Computed values

PBEsol + Boltzmann transport with a constant mean free path predicts that Ga3RuY in Pm-3m, no. 221 (r2SCAN structure) (remark: not checked against measurements) has a transverse orbital magnetoresistance Δρ/ρ (averaged over three axes, with field times mean free path at 100 T nm) of 2.0 %, a transverse orbital magnetoresistance Δρ/ρ (averaged over three axes, with field times mean free path at 1000 T nm) of 47 %, a longitudinal orbital magnetoresistance Δρ/ρ (averaged over three axes, with field times mean free path at 100 T nm) of 0.76 % and a longitudinal orbital magnetoresistance Δρ/ρ (averaged over three axes, with field times mean free path at 1000 T nm) of 11 %.

LAK with a full core hole on r2SCAN geometries gives an O atom (neighbours Ga at 1.87 Å (which has 4 O), Ga at 1.89 Å (5 O), Ga at 2.07 Å (6 O), Ga at 2.32 Å (5 O)) in amorphous Ga2O3 (defect-free, quenched sample 4, 1 eV broadening, energy scale calibrated to ZnO's measured peak) (remark: such values missed their lab check; a learned potential made the glass) an onset of the O K-edge absorption (where the cross-section reaches 0.25 Mb) of 532.72 eV, a centroid of the O K-edge absorption (over 528 to 548 eV) of 538.89 eV, a peak energy of the O K-edge absorption (1st of 3 peaks) of 534.4 eV, a peak energy of the O K-edge absorption (2nd of 3 peaks) of 537.6 eV and a peak energy of the O K-edge absorption (3rd of 3 peaks) of 540.6 eV.

DD-PBE0 on HSE06 geometries predicts that a Cr substitutional on Hf in baddeleyite-type HfO2 (charge 0, spin 1, about C1 symmetry) has a net spin on all the Cr atoms of 2.06 electrons, a net spin on all the Hf atoms of 0.02 electrons and a net spin on all the O atoms of -0.08 electrons.

r2SCAN+rVV10 gives the reaction O-H* + Hf(NMe2)4 → O-Hf(NMe2)3* + HNMe2 (Hf(NMe2)4 = tetrakis(dimethylamido)hafnium) at a full inhibitor layer of (dimethylamino)trimethylsilane (bound by SiMe3(NMe2) + H* → SiC3H9* + C2H7N; 3.0 per nm²) on hydroxylated m-ZrO2(-111) with 4.5 × 10¹⁴ bridging OH/cm² (1.33 nm² cell) (remark: not checked against measurements; from a constrained structure, not a true saddle) a transition-state energy (relative to the separated reactants) of 3.12 eV, an activation barrier (from the adsorbed state) of 3.82 eV and a shift of the transition-state energy by the inhibitor (inhibited less uninhibited surface, each at its best site) of 5.60 eV.

PBEsol + Landauer transport gives the fcc Ir(111) / 4 atomic planes of hcp Re(0001) / fcc Ir(111) junction (listed from the bottom up, strained by up to 1%, close-packed rows parallel, the two leads aligned) (remark: the same calculation in r2SCAN missed its lab check on sharp joins of pure metals; an idealized interface) a specific resistance of 0.967 fΩ m², a mean electron reflection probability of 64.5 % and a Landauer conductance per area of 0.6676 ×10¹⁵ S/m².

r2SCAN predicts that polar orthorhombic (Pca21) ZrO2 with Si on 6.25% of the cation sites ((111) film at -2% biaxial strain, one quasi-random Zr30Si2O64 cell, single domain, axis 1 the long one and 3 along the polarization as counted from fluorite) (remark: not checked against measurements; the polar phase is strongly distorted) has a piezoelectric constant e33 of -1.96 C/m², a piezoelectric constant e31 of -0.98 C/m², a piezoelectric constant e32 of -1.99 C/m², a piezoelectric constant e15 of -0.12 C/m² and a piezoelectric constant e24 of 1.22 C/m².

rev-vdW-DF2//r2SCAN+rVV10 predicts that (cyclopentadienyl)tris(dimethylamido)hafnium adsorbed on AlN(0001) with 0.75 ML NH2 + 0.25 ML NH3 on the surface Al atoms (1.00 nm² cell) (remark: not checked against measurements; the polar slab has an unscreened field) has a molecular adsorption energy (negative if bound) of -0.67 eV.

r2SCAN gives a Nb monovacancy in NbAl3 in I4/mmm, no. 139 (D022 structure) (remark: not checked against measurements; a lower path may exist) a migration volume (in the basal plane) of 3.3 Å³, a Vineyard attempt frequency (in the basal plane) of 370 THz and a magnitude of the saddle's imaginary frequency (in the basal plane) of 1.9 THz.

RPBE on r2SCAN geometries predicts that substitutional aluminum on an tantalum site in a-TaC (mean over sites) (remark: not checked against measurements; a learned potential made the glass) has a substitution energy (against bulk Al and bulk Ta) of 1.71 eV.

r2SCAN+rVV10 gives BuPO3H2 adsorbed on hydroxylated α-Al2O3(0001), with 15.3 bridging OH per nm² (coverage 0.73 per nm², intact) (remark: not checked against measurements) an adsorption energy (negative if bound) of -1.58 eV.

harmonic transition-state theory on optB88-vdW//rev-vdW-DF2 gives the surface reaction CHCC(a) → CH(a) + C2(a) over Ni-terminated Ni2Si(100) (δ phase, axes b < a < c) (remark: the same calculation in rev-vdW-DF2 missed its lab check on barriers) a log10 of the forward rate constant in s⁻¹ (200 °C) of -2.4, a log10 of the forward rate constant in s⁻¹ (300 °C) of 0.3, a log10 of the forward rate constant in s⁻¹ (400 °C) of 2.1 and a log10 of the backward rate constant in s⁻¹ (300 °C, per site at unit coverages) of 4.4.

r2SCAN ΔSCF on r2SCAN+rVV10 geometries gives a Cl atom (bonded to Al, and to Ir of the surface) of intact adsorbed AlCl3 on Ir(111) with one fcc-bound O atom per four top-layer Ir atoms (2×2 periodicity) (coverage 0.98 per nm²) (remark: its lab check passed, but had no case like this) a core-level Cl 2p3/2 binding energy (from the Fermi level, calibrated to one measured line) of 198.49 eV.

r2SCAN+rVV10 gives a single Pt atom on unsupported pristine monolayer hexagonal BN at 6% equibiaxial tensile strain (where it lands) (remark: this method missed its lab check) a distance from the sheet's mid-plane of 1.91 Å.

PBE0-D3(BJ) gives the gas-phase reaction RuF3 + NH3 → RuF2(NH2) + HF (remark: not checked against measurements; a ground state's spin is unsure) a reaction enthalpy at 298 K of -15.5 kJ/mol and a reaction entropy at 298 K and 1 bar of -22 J/(mol K).

RPBE//rev-vdW-DF2 predicts that the formation of 2 H* from surface-bound H2 on the (0001) facet of Ru with an adlayer of 1.9 acetylacetonate ligands per nm² (1.59 nm² cell, acac: acetylacetonate) (remark: an adsorbed state may be short-lived) has an activation barrier from the adsorbed reactant of 0.11 eV.

PBE0-D3(BJ)/SMD//B3LYP-D4 with 12 explicit outer waters gives the aqueous equilibrium [W(OH)4(H2O)2] ⇌ [W(OH)5(H2O)]⁻ + H⁺ (remark: the same calculation in ωB97M-V/SMD missed its lab check; the method's mean absolute error on like measurements is 2.2 log units) a pKa at 25 °C of 6.7.